Calculated properties

r2SCAN+rVV10 gives the reaction Si-H* + Ge2H6 → Si-GeH2(GeH3)* + H2 on Si(110), with one H on each top Si atom (1.25 nm² cell) a H-H separation at the saddle point (bond formed in the reaction) of 1.08 angstrom, a Ge–Si separation at the saddle point for the bond that forms of 2.86 angstrom, a d_TS(Si–H) of the bond cleaved in the reaction of 1.70 angstrom, a d_TS(Ge–H) of the bond cleaved in the reaction of 1.88 angstrom and a lower bound on the saddle-point imaginary frequency of 1379 cm-1.

r2SCAN+rVV10 predicts that the reaction O-H* + Si3H8 → O-SiH(SiH3)2* + H2 on a-HfO2 with an OH site density of 6.7 sites/nm² (1.19 nm² cell) (remark: one patch of a glass that a learned potential made) has a H-H separation at the saddle point (bond formed in the reaction) of 1.36 angstrom, a Si–O separation at the saddle point for the bond that forms of 1.71 angstrom, a d_TS(O–H) of the bond cleaved in the reaction of 1.04 angstrom, a d_TS(Si–H) of the bond cleaved in the reaction of 2.48 angstrom, a lower bound on the saddle-point imaginary frequency of 84 cm-1 and a ZPE(TS) − ZPE(separated reactants) of -0.01 eV.